Task: estimate the r²SCAN+SOC result for CaIr₂GaSi (P4/nmm, No. 129).
Answer: formation energy -0.87 eV per atom

Experimentally, CuGaSe2 (I-42d) has a formation enthalpy of -316.6 kJ/mol.
Task: estimate the MS2 result for CuGaSe₂ (CGSe) (I4̄2m, No. 121).
Answer: formation energy -0.33 eV per atom

Q: What does LDA give for Cu₂SnTe₂S (Cc, No. 9) (remark: doubtful: it includes the strain energy of another functional's geometry)?
A: The formation energy is -0.10 eV per atom.

Task: estimate the BEEF-vdW result for ZnVO3 (Cmcm) (remark: doubtful: it includes the strain energy of another functional's geometry).
Answer: formation energy -2.02 eV per atom